| Compound | Symmetry | Method | Result |
|---|---|---|---|
| monoclinic Ag<sub>4</sub>BiF<sub>7</sub> | C2/m, No. 12 | HSE | calculated minimum direct band gap 3.14 eV; calculated E<sub>g</sub> (with SOC) 2.50 eV; calculated lowest direct energy gap with spin–orbit effects 3.08 eV |
| triclinic KCuHg<sub>2</sub>Cl<sub>8</sub> | P-1, No. 2 | r²SCAN+rVV10 | ΔE<sub>f</sub> -0.98 eV/atom |